Simulation summary

optB88-vdW run on BaSrGeTe5 (P1) (remark: doubtful: it includes the strain energy of another functional's geometry) finished: energy of mixing from Ba2GeTe5 and Sr2GeTe5 in the Cm structure = 3.781 meV/atom